DFT results

Q: What does r²SCAN give for P solute atom at the [1-10]-axis Σ11 symmetric tilt CSL boundary on the (332) plane of fcc Cu (Cu substitutional site, 2.4 Å off the boundary plane, 1 solute/1.20 nm²) (remark: this method missed its lab check)?
A: The solute segregation energy, referenced to a substitutional site in bulk Cu (negative values favour segregation) is -0.36 eV.